When Ag2CdSnSe2S2 in Fmm2 is calculated with r2SCAN + spin-orbit coupling (remark: The undoped crystal's own electrons and holes change the coefficient by 10 μV/K or more up to 10¹⁹ per cm³ at 600 K and up to 10²⁰ at 900 K, and the second set's often at heavier doping and lower temperature too. Those values, of which some even have their sign reversed, hang on the gap, and on giving electrons and holes the same relaxation time. r2SCAN usually makes a gap too narrow. HSE06 gives these bands a gap of 0.91 eV), the undoped conductivity over relaxation time (a, 300 K) is 0.0028 ×10¹⁸ per Ω m s, the undoped conductivity over relaxation time (a, 600 K) is 0.19 ×10¹⁸ per Ω m s, the undoped conductivity over relaxation time (a, 900 K) is 0.97 ×10¹⁸ per Ω m s, the undoped conductivity over relaxation time (b, 300 K) is 0.0019 ×10¹⁸ per Ω m s, the undoped conductivity over relaxation time (b, 600 K) is 0.15 ×10¹⁸ per Ω m s and the undoped conductivity over relaxation time (b, 900 K) is 0.78 ×10¹⁸ per Ω m s.

When InNbO3 in R-3 is calculated with r²SCAN, the highest polar longitudinal frequency is 770 cm-1.